DFT results

Formula; Case; Functional; Remark; Binding energy (positive if bound) relative to a free F atom (Fermi level at the VBM of amorphous InGaZnO4) [eV]; Binding energy (positive if bound) relative to a free F atom (Fermi level at mid-gap of amorphous InGaZnO4) [eV]; Binding energy (positive if bound) relative to a free F atom (Fermi level at the CBM of amorphous InGaZnO4) [eV]
an O vacancy with added F near the interface of amorphous HfO2 on amorphous InGaZnO4; 1.1 Å into the amorphous HfO2 from interface 1; HISS; "one site in one model; a nearby site is lower; a lower state of another sort isn't counted; a lower structure may be missing; includes a wider rearrangement of the stack; not checked against measurements"; 3.94; 5.72; 7.50